Calculated properties

Compound & Space group & System & Theory & Remark & Result \\
\hline
Sn3Si3P8 & P-6 & - & PET-OMat-S (machine-learned potential) & - & G_VRH 19.88 GPa; E_Hill 52.58 GPa; c11 72.96 GPa; c12 42.93 GPa; c13 31.99 GPa; c33 84.52 GPa \\
paraelectric SbSI & Pnma & - & r²SCAN+D3(BJ) & - & electron effective mass 0.37 m_0 \\
GeSc2Se4 & - & 2D sheet, under an in-plane biaxial strain of +1.5% & vdW-DF-C09 & doubtful & ionisation energy 5.02 eV \\
NbMoN2 & P-3m1 & - & r2SCAN & - & ΔH_f -0.81 eV per atom \\
Cu4LiPAs2 & P4/mmm, No. 123 & at a pressure of 16 GPa & LAK & - & calculated E_g 0.00 eV \\
ordered AlP0.5Sb0.5 & P3m1, No. 156 & - & PBE & - & volume per atom 25.2 Å3/atom \\
ordered InP0.375As0.625 & P2, No. 3 & - & r2SCAN & - & calculated minimum direct band gap 0.418 eV \\
FeNi3 & R-3m, No. 166 & ε_biax = -2% in the (0001) plane & PBEsol & - & calculated E_g 0.00 eV \\
MnHfO2S2 & Cmmm, No. 65 & at a pressure of 16 GPa & PBEsol & - & unit-cell parameter a 6.394 Å; unit-cell parameter b 8.209 Å; unit-cell edge length c 2.968 Å; density 7.026 g/cm³; ⟨d_NN⟩ 2.019 Å; avg. NN distance at the Mn site (4 neighbors) 1.885 Å \\
PbSiGe2 & P3m1 & at 6 GPa & PBE & - & calculated E_g 0.00 eV \\
ordered YGa0.5Al0.5N2 & Imma, No. 74 & Imma site ordering, fraction of unlike pairs = 46% & LDA & - & calculated E_g 0.72 eV \\
Sr2TiHfO6 & P4/mmm & - & PBE & - & ΔH_f -3.28 eV per atom \\
TaHfSe2Te2 & - & 2D sheet, uniaxial ε = +1% along the shortest lattice translation & PBEsol & - & electronic DOS in a window of about ±0.2 eV centered on the Fermi energy 0.463 states/eV per atom; strain energy E_s 0.777 meV per atom; σ_2D (uniaxial, tensile positive) 0.657 N/m \\
Ga3N2As & P3m1, No. 156 & constrained to the Ga3N2P lattice & PBEsol & - & ⟨d_NN⟩ 2.002 Å; avg. NN distance at the As site (4 neighbors) 2.318 Å \\
BiO2 & P42/mnm, No. 136 & - & TPSS & doubtful: it includes the strain energy of another functional's geometry & ΔH_f -1.02 eV per atom \\
Li2AgSn & F-43m & - & PBE & doubtful: it includes the strain energy of another functional's geometry & ΔH_f -0.36 eV per atom \\